Computed values

At the r²SCAN level, monoclinic NbAlO$_{4}$ (C2/m, No. 12) shows a formation enthalpy of -3.10 eV per atom.
At the r²SCAN level, cubic AlIn$_{3}$P$_{4}$ (P$\bar{4}$3m, No. 215) shows a formation enthalpy of -0.46 eV per atom.
At the r²SCAN+rVV10 level, hexagonal SnIr$_{2}$Sb (P$\bar{6}$m2, No. 187) shows a formation enthalpy of -0.26 eV per atom.
According to r²SCAN, tetragonal SnAl$_{2}$Se (I$\bar{4}$2d, No. 122) has a formation enthalpy of -0.29 eV per atom.
At the r²SCAN level, monoclinic ZrHf$_{5}$N$_{6}$ (C2/m, No. 12) shows a formation enthalpy of -1.93 eV per atom.
According to r²SCAN+rVV10, rhombohedral URbCl$_{6}$ (R$\bar{3}$, No. 148) has a formation enthalpy of -2.15 eV per atom.
At the r²SCAN0 level, triclinic Zr$_{7}$NiSrO$_{16}$ (P1, No. 1) shows a formation enthalpy of -3.56 eV per atom.
According to r²SCAN, cubic spinel V$_{2}$ZnO$_{4}$ has a formation enthalpy of -2.40 eV per atom.
According to r²SCAN, melilite-type V$_{2}$ZnNa$_{2}$O$_{7}$ has a formation enthalpy of -2.35 eV per atom.
At the r²SCAN level, LiMgBO3 (C2/c) shows a formation enthalpy of -2.72 eV per atom.
According to r²SCAN, Zn4Te3S (P-43m) has a formation enthalpy of -0.63 eV per atom.
At the r²SCAN level, cubic OsV (Pm$\bar{3}$m, No. 221) shows a formation enthalpy of -0.32 eV per atom.